Simulation summary

At the r2SCAN shifted to the HSE06 gap level, Na2S [Pnma] shows a refractive index at 589 nm (along a) of 1.99, a refractive index at 589 nm (along b) of 1.98 and a refractive index at 589 nm (along c) of 1.99.
At the r²SCAN level, Ag<sub>2</sub>PdCr<sub>2</sub>S<sub>6</sub> [C2/m, no. 12] shows an elastic constant (C11) of 110 GPa, an elastic constant (C12) of 30.5 GPa, an elastic constant (C13) of 39.4 GPa, an elastic constant (C22) of 103 GPa, an elastic constant (C23) of 27.8 GPa and an elastic constant (C33) of 148 GPa.
At the r²SCAN level, NaOsF<sub>8</sub> [P4/nmm, no. 129] shows a largest spin moment within a sphere of 0.47 μB.
At the r²SCAN level, Na<sub>2</sub>ZnTiO<sub>4</sub> [I-4, no. 82] shows a field gradient Vzz (Zn) of 0.83 ×10²¹ V/m², a field gradient's asymmetry (Zn) of 0.00, a quadrupole coupling size (Zn) of 2.45 MHz, a highest NQR line (Zn) of 0.735 MHz, a field gradient Vzz (Ti) of 1.09 ×10²¹ V/m² and a field gradient's asymmetry (Ti) of 0.00.
At the r²SCAN level, SrY<sub>3</sub>Al<sub>8</sub> [P3m1, no. 156] shows a mean Bader charge (Sr) of 1.14 e, a mean Bader charge (Y) of 1.41 e and a mean Bader charge (Al) of -0.67 e.
At the r2SCAN+rVV10 level, C<sub>20</sub>H<sub>10</sub>F<sub>8</sub>N<sub>2</sub> [P2<sub>1</sub>, no. 4] shows a formation energy of -0.40 eV/atom.
According to r²SCAN, Au<sub>4</sub>Zn<sub>5</sub>Al [C2/m, no. 12] has an electrons per atom (filled shells, Au 5d) of 9.7, a band centre from the Fermi level (filled shells, Au 5d) of -5.51 eV, an electrons per atom (filled shells, Zn 3d) of 10, a band centre from the Fermi level (filled shells, Zn 3d) of -8.08 eV, an electrons per atom (filled shells, Al 3p) of 3.0 and a band centre from the Fermi level (filled shells, Al 3p) of -4.56 eV.
According to r²SCAN, Pr<sub>2</sub>Fe<sub>12</sub>P<sub>7</sub> [P3, no. 143] has an electrons per atom (filled shells, Pr 5d) of 2.6, a band centre from the Fermi level (filled shells, Pr 5d) of -3.37 eV, an electrons per atom (filled shells, Fe 3d) of 6.8, a band centre from the Fermi level (filled shells, Fe 3d) of -2.75 eV, an electrons per atom (filled shells, P 3p) of 3.9 and a band centre from the Fermi level (filled shells, P 3p) of -5.03 eV.
According to r²SCAN, the 151Eu Mössbauer spectrum of EuZn<sub>2</sub>Ge<sub>2</sub> [I4/mmm, no. 139] has an isomer shift against EuF3 (Eu) of -11.2 mm/s, a quadrupole coupling (Eu) of 5.25 mm/s, a field gradient Vzz (Eu) of 4.18 ×10²¹ V/m² and a field gradient's asymmetry (Eu) of 0.00.
At the r2SCAN+rVV10 level, AgNb2Se2S4 [C2/m] shows a colour CIELAB (L*) of 67, a colour CIELAB (a*) of 1, a colour CIELAB (b*) of 1 and a colour CIELAB (C*) of 1.
According to r²SCAN, YMnPt<sub>6</sub> [P4/mmm, no. 123] has a mean Bader basin volume (Y) of 12.0 Å³, a mean Bader basin volume (Mn) of 9.8 Å³ and a mean Bader basin volume (Pt) of 17.9 Å³.
At the r2SCAN with spin–orbit coupling level, CrAl<sub>2</sub> [Cmcm, no. 63] shows a magnetic anisotropy constant of 0.19 MJ/m³ and a magnetic anisotropy energy of 0.050 meV per magnetic atom.
According to r2SCAN+rVV10, CsTl2PaBr8 [P2/m] has a volume of 38.2 Å³/atom.
According to r²SCAN, Th<sub>2</sub>OsInPb [P2<sub>1</sub>/m, no. 11] has an absorption of a small sphere in water (400 to 700 nm) of 14 μm²/μm³ and an absorption of a small sphere in water (700 to 1350 nm) of 4.0 μm²/μm³.
According to r²SCAN, V<sub>4</sub>CrCo [P4/mmm, no. 123] has a states at the Fermi level per eV per atom of its element (V 3d) of 0.72, a states at the Fermi level per eV per atom of its element (Cr 3d) of 0.49 and a states at the Fermi level per eV per atom of its element (Co 3d) of 0.38.
According to r²SCAN, CaMg<sub>2</sub>Zn [Cmcm, no. 63] has a nearest neighbours (Mg–Zn) of 2.81 Å and a nearest neighbours (Ca–Zn) of 3.14 Å.
At the r²SCAN level, LaRu2As2 [P4/nmm] shows a formation energy of -0.81 eV/atom.
According to r²SCAN, Ba2Pd4SnSb3 [P-4m2] has a wavelength (dip in reflectance) of 480 nm and a reflectance (dip in reflectance) of 21 %.
According to r²SCAN, La4Pd2N [C2/m] has a nearest neighbours (La–N) of 2.59 Å and a nearest neighbours (Pd–Pd) of 2.98 Å.
According to r2SCAN+rVV10, C<sub>24</sub>H<sub>12</sub>Br<sub>2</sub>F<sub>8</sub>N<sub>6</sub>O<sub>2</sub> [P-1, no. 2] has a nearest neighbours (C–Br) of 1.87 Å.
According to r2SCAN+rVV10, Pd<sub>2</sub>VSe<sub>6</sub> [C2/m, no. 12] has an electrons per atom (filled shells, Pd 4d) of 8.7, a band centre from the Fermi level (filled shells, Pd 4d) of -3.97 eV, an electrons per atom (filled shells, V 3d) of 3.7, a band centre from the Fermi level (filled shells, V 3d) of -1.82 eV, an electrons per atom (filled shells, Se 4p) of 4.3 and a band centre from the Fermi level (filled shells, Se 4p) of -3.13 eV.
According to r2SCAN+U, K<sub>2</sub>LiMnO<sub>4</sub> [C2/m, no. 12] has an electron density of states mass of 7.2 m_e, an effective density of conduction states at 300 K of 4.9e+20 per cm³, a distance to the next conduction band of its spin of 0.00 eV, a distance to the conduction bottom of the other spin of 0.73 eV, a hole mass of 5.3 m_e and a hole density of states mass of 3.5 m_e.
According to r²SCAN, SrAuGa [Imm2] has a colour CIELAB (L*) of 80, a colour CIELAB (a*) of -3, a colour CIELAB (b*) of -3 and a colour CIELAB (C*) of 4.
According to HSE, BaAg2O3 [Pmmn] has a calculated band gap of 0.00 eV.